Simulation summary

According to r²SCAN+rVV10, Na2CeScSe4 (P2/m) has a principal component of the electric field gradient at the scandium site of 0.67 ×10²¹ V/m², a Sc quadrupolar asymmetry parameter η_Q of 0.88, a magnitude of the Sc quadrupole coupling constant of 3.57 MHz and a position of the highest-frequency peak in the scandium NQR spectrum of 0.701 MHz.
According to r²SCAN+U, BaSrCu3CmO7 (Pmm2) has a principal component of the electric field gradient at the barium site of 11.1 ×10²¹ V/m², a Ba quadrupolar asymmetry parameter η_Q of 0.65, a magnitude of the Ba quadrupole coupling constant of 63.4 MHz, a position of the highest-frequency peak in the barium NQR spectrum of 33.9 MHz, a principal component of the electric field gradient at the strontium site of -5.40 ×10²¹ V/m² and a Sr quadrupolar asymmetry parameter η_Q of 0.72.
According to r2SCAN, Ca3ScGa4 intermetallic (P4/mmm) has a principal component of the electric field gradient at the scandium site of 2.41 ×10²¹ V/m², a Sc quadrupolar asymmetry parameter η_Q of 0.00, a magnitude of the Sc quadrupole coupling constant of 12.8 MHz and a position of the highest-frequency peak in the scandium NQR spectrum of 2.74 MHz.
At the r²SCAN+rVV10 level, ordered Ba3AsI1.5Cl0.5 (C2/m) shows a principal component of the electric field gradient at the arsenic site of 1.58 ×10²¹ V/m², an As quadrupolar asymmetry parameter η_Q of 0.00, a magnitude of the As quadrupole coupling constant of 11.9 MHz, a position of the highest-frequency peak in the arsenic NQR spectrum of 5.94 MHz, a principal component of the electric field gradient at the chlorine site of 0.42 ×10²¹ V/m² and a Cl quadrupolar asymmetry parameter η_Q of 0.01.
According to r²SCAN+rVV10, C12H10CuN2O8 (P-1) has a principal component of the electric field gradient at the copper site of -11.7 ×10²¹ V/m², a Cu quadrupolar asymmetry parameter η_Q of 0.32, a magnitude of the Cu quadrupole coupling constant of 62.5 MHz and a position of the highest-frequency peak in the copper NQR spectrum of 31.8 MHz.
According to r2SCAN, the strontium rhodium boride Sr3Rh7B2 (R-3m) has a principal component of the electric field gradient at the boron site of -0.62 ×10²¹ V/m², a B quadrupolar asymmetry parameter η_Q of 0.00, a magnitude of the B quadrupole coupling constant of 0.604 MHz and a position of the highest-frequency peak in the boron NQR spectrum of 0.302 MHz.
At the r2SCAN level, HfCu4Al8 intermetallic (I4/mmm) shows a principal component of the electric field gradient at the hafnium site of -4.44 ×10²¹ V/m², a Hf quadrupolar asymmetry parameter η_Q of 0.00, a magnitude of the Hf quadrupole coupling constant of 362 MHz, a position of the highest-frequency peak in the hafnium NQR spectrum of 77.5 MHz, a principal component of the electric field gradient at the copper site of -2.00 ×10²¹ V/m² and a Cu quadrupolar asymmetry parameter η_Q of 0.31.
At the r2SCAN level, the rubidium cobalt neptunium sulfide RbCoNp2S4 (Cmcm) shows a principal component of the electric field gradient at the rubidium site of -2.02 ×10²¹ V/m², a Rb quadrupolar asymmetry parameter η_Q of 0.38, a magnitude of the Rb quadrupole coupling constant of 6.52 MHz, a position of the highest-frequency peak in the rubidium NQR spectrum of 3.34 MHz, a principal component of the electric field gradient at the cobalt site of 1.49 ×10²¹ V/m² and a Co quadrupolar asymmetry parameter η_Q of 0.78.
At the r2SCAN level, the yttrium iron germanide Y2Fe3Ge5 (Ibam) shows a principal component of the electric field gradient at the yttrium site of 3.40 ×10²¹ V/m² and an Y quadrupolar asymmetry parameter η_Q of 0.11.
According to r2SCAN, the potassium magnesium plutonium sulfide K2MgPuS4 (P2/m) has a principal component of the electric field gradient at the magnesium site of 0.28 ×10²¹ V/m², a Mg quadrupolar asymmetry parameter η_Q of 0.36, a magnitude of the Mg quadrupole coupling constant of 1.34 MHz and a position of the highest-frequency peak in the magnesium NQR spectrum of 0.392 MHz.
According to r2SCAN, ordered Cu4Se0.5S2.5 (F-43m) has a principal component of the electric field gradient at the selenium site of 0.00 ×10²¹ V/m².
According to r2SCAN, the palladium zinc boride Pd3ZnB (Cmmm) has a principal component of the electric field gradient at the boron site of 0.40 ×10²¹ V/m², a B quadrupolar asymmetry parameter η_Q of 0.33, a magnitude of the B quadrupole coupling constant of 0.395 MHz and a position of the highest-frequency peak in the boron NQR spectrum of 0.201 MHz.